Computed values

clean (100) surface of TiN, trimethoxy(phenyl)silane adsorbed, 1.16 nm² cell
functional: r²SCAN+rVV10
remark: crowded by its periodic images
minimum interatomic distance between Si of the adsorbed molecule and N of the substrate surface: 1.75 Å
minimum interatomic distance between O of the adsorbed molecule and Ti of the substrate surface: 2.09 Å
maximum Si-O bond elongation upon adsorption: 11 %
Bader charge of the adsorbate: -0.14 e